First-principles data

| Crystal | Symmetry | Case | Functional | Remark | Result |
|---|---|---|---|---|---|
| monoclinic BaZn2(PO4)2 | P2_1/c | F substitutional on O, 4e site at (0.44, 0.65, 0.62), most favorable growth conditions for the defect | r²SCAN with HSE06 band edges | - | defect formation enthalpy with the Fermi energy at midgap 0.52 eV |
| bromellite (BeO) | - | S substitutional on O | r²SCAN with HSE06 band edges | further charges may be stable | ε(2+/3+) − Ev 0.62 eV; Ec − ε(2+/3+) 8.95 eV; ε(+/2+) − Ev 1.38 eV; Ec − ε(+/2+) 8.19 eV; ε(0/+) − Ev 1.79 eV; donor ionization energy (0/+) 7.79 eV |